## V$_{6}$BAs$_{2}$ [No. 189]
PBEsol results
net spin moment: 0.00 μB/atom

## filled skutterudite LaFe4As12 [Im-3]
r²SCAN results
net spin moment: 0.06 μB/atom
lab value: saturation moment per atom = 0.00353 μB (filled skutterudite)

## LiPH$_{3}$Cl [No. 11]
r²SCAN+rVV10 results
net spin moment: 0.00 μB/atom

## WVBa$_{2}$O$_{6}$ [No. 1]
r²SCAN+U results
remark: the magnetic order is undecided
net spin moment: 0.00 μB/atom

## PdAgKBr$_{6}$ [No. 146]
r²SCAN results
net spin moment: 0.00 μB/atom

## Lu$_{2}$CSe [No. 166]
rev-vdW-DF2 results
net spin moment: 0.00 μB/atom

## K2MoBr2Cl4 [I4/m]
r²SCAN+U+rVV10 results
net spin moment: 0.00 μB/atom

## Na$_{2}$Cs$_{2}$TeSe [No. 99]
r²SCAN results
net spin moment: 0.00 μB/atom

## Mo$_{2}$NaKF$_{6}$ [No. 139]
r²SCAN+U results
net spin moment: 0.00 μB/atom

## Pd$_{6}$Cs$_{3}$S$_{8}$ [No. 38]
r²SCAN results
net spin moment: 0.06 μB/atom

## InTlF$_{6}$ [No. 148]
r²SCAN+rVV10 results
net spin moment: 0.00 μB/atom

## SnAgSm [No. 186]
PBE results
remark: 4f moments left out
net spin moment: 0.00 μB/atom

## La$_{7}$As$_{8}$ [No. 148]
r²SCAN results
net spin moment: 0.00 μB/atom

## InCuRb$_{2}$Cl$_{6}$ [No. 225]
HSEsol results
net spin moment: 0.00 μB/atom

## tungstic oxide [No. 183]
r²SCAN results
net spin moment: 0.00 μB/atom

## Cr$_{2}$LiO$_{4}$ [No. 15]
r²SCAN+U results
net spin moment: 0.00 μB/atom

## AlCuNb [No. 63]
PBE results
net spin moment: 0.00 μB/atom

## alumina trihydrate [No. 9]
r²SCAN+D4 results
net spin moment: 0.00 μB/atom

## FeNaSe$_{2}$ [No. 122]
r²SCAN+rVV10 results
net spin moment: 0.00 μB/atom

## CrScF$_{6}$ [No. 155]
r²SCAN+U results
net spin moment: 0.00 μB/atom

## FeV$_{3}$Zr$_{2}$ [No. 166]
r²SCAN results
net spin moment: 0.18 μB/atom

## K$_{2}$RuN$_{3}$O$_{5}$Cl$_{3}$ [No. 11]
r²SCANh results
net spin moment: 0.00 μB/atom

## Y₂MnFe₃ [R-3m, No. 166]
r²SCAN results
net spin moment: 0.00 μB/atom

## IrZr$_{2}$Hf$_{3}$Sb$_{3}$ [No. 193]
PBE results
net spin moment: 0.00 μB/atom

## Zn$_{2}$Mn$_{3}$Li$_{2}$As$_{4}$ [No. 121]
r²SCAN+rVV10 results
net spin moment: 0.00 μB/atom

## CrCaF$_{4}$ [No. 109]
PBE results
net spin moment: 0.67 μB/atom

## ZrCuRb$_{3}$S$_{4}$ [No. 5]
r²SCAN results
net spin moment: 0.00 μB/atom

## elpasolite FeNaRb$_{2}$F$_{6}$
PBE results
net spin moment: 0.00 μB/atom

## calcium gallate [No. 59]
r²SCAN+rVV10 results
net spin moment: 0.00 μB/atom

## BePbSiO$_{4}$ [No. 1]
PBE results
net spin moment: 0.00 μB/atom

## MnHfSb$_{2}$ [No. 164]
r²SCAN results
net spin moment: 1.07 μB/atom

## V$_{5}$Li$_{3}$O$_{8}$ [No. 3]
r²SCAN+U results
net spin moment: 0.00 μB/atom